Simulation summary

Calculations on CSi3O8 (space group Fmm2) with DFT (PBEsol) yield a formation energy of -2.32 eV per atom.

Calculations on orthorhombic SrRu2Mn2O9 (space group #63) with PBE+U yield a formation energy of -1.84 eV per atom.

With RPBE, we obtain for Hf3ZrO8 (space group I-42m) (remark: doubtful: it includes the strain energy of another functional's geometry) a formation energy of -3.21 eV per atom.

With DFT (PBEsol), we obtain for MgCdO2 (space group P4/mmm) a formation energy of -1.81 eV per atom.

With DFT-LDA, we obtain for ScGe2SbSe5 (space group P3m1) a formation energy of -0.65 eV per atom.

Calculations on tetragonal IrPtAgAl (space group #99) with SCAN (remark: doubtful: it includes the strain energy of another functional's geometry) yield a formation energy of -0.25 eV per atom.

Calculations on tetragonal Cs3BrI2 (space group #123) with DFT-LDA (remark: doubtful: it includes the strain energy of another functional's geometry) yield a formation energy of -1.92 eV per atom.

Calculations on hexagonal Cs2ZrPCl (space group #187) with DFT (PBEsol) yield a formation energy of -0.78 eV per atom.

Calculations on tetragonal BaTaPO2 (space group #123) with r2SCAN meta-GGA yield a formation energy of -2.16 eV per atom.

Calculations on SnGeSe2 (space group Cm) with DFT (PBE) (remark: doubtful: it includes the strain energy of another functional's geometry) yield a formation energy of -0.33 eV per atom.

With DFT (PBEsol), we obtain for tetragonal Sr3HfTiO7 (space group #107) a formation energy of -3.29 eV per atom.

Calculations on trigonal Mg4As2O9 (space group #147) (P-3 order with 67% unlike pairs) with DFT (PBE) yield a formation energy of -1.98 eV per atom.

With DFT (PBEsol), we obtain for trigonal CoAu3Cu2Sn6 (space group #164) a formation energy of -0.13 eV per atom.

With r2SCAN meta-GGA, we obtain for cubic Laves phase LaMg2 a formation energy of -0.16 eV per atom.

With WC, we obtain for hexagonal Nb4P2O (space group #187) a formation energy of -0.98 eV per atom.

Calculations on SnGe4Si (space group P21) with DFT (PBEsol) yield a formation energy of 0.04 eV per atom.

With DFT (PBEsol), we obtain for Pb2HfTiO6 (space group Imm2) a formation energy of -2.53 eV per atom.

With DFT (PBEsol), we obtain for Ga2Al2AsSb3 (space group Pm) a formation energy of -0.14 eV per atom.

Calculations on ZB InAs with revPBE yield a formation energy of -0.27 eV per atom. Experimentally, it has a formation enthalpy of -56.8 kJ/mol (298 K).

Calculations on MnFe2Si (space group Fm-3m) with DFT (PBE) (remark: doubtful: it includes the strain energy of another functional's geometry) yield a formation energy of -0.31 eV per atom.

With PBEsol+D3(BJ), we obtain for Bi5SbTe6 (space group P3m1) (remark: doubtful: it includes the strain energy of another functional's geometry) a formation energy of -0.16 eV per atom.

With DFT (PBEsol), we obtain for Zr2GeSiO8 (space group Pm) a formation energy of -2.78 eV per atom.

Calculations on orthorhombic CdCoF4 (space group #65) with vdW-DF-cx yield a formation energy of -1.98 eV per atom.

Calculations on monoclinic Sn2ZnO3 (space group #12) with DFT (PBEsol) yield a formation energy of -1.28 eV per atom.

With DFT (PBE), we obtain for TiNb4C2N3 (space group R-3m) a formation energy of -0.93 eV per atom.

Calculations on Cd3S2Se (space group Cm) with PBEsol+D3(BJ) (remark: doubtful: it includes the strain energy of another functional's geometry) yield a formation energy of -0.59 eV per atom.

Calculations on trigonal CdSb4Te7 (space group #164) with r2SCAN+rVV10 yield a formation energy of -0.18 eV per atom.

With DFT (PBE), we obtain for tetragonal CdZn4Se5 (space group #119) a formation energy of -0.65 eV per atom.

With DFT (PBEsol), we obtain for orthorhombic NbWCN (space group #51) a formation energy of -0.55 eV per atom.

With LAK, we obtain for rhombohedral MgCd2ZnS4 (space group #160) (remark: doubtful: it includes the strain energy of another functional's geometry) a formation energy of -1.15 eV per atom.

With DFT (PBEsol), we obtain for rhombohedral MnZrO3 (space group #148) a formation energy of -2.59 eV per atom.

Calculations on tetragonal TlGaBi2 (space group #123) with DFT (PBE) (remark: doubtful: it includes the strain energy of another functional's geometry) yield a formation energy of 0.08 eV per atom.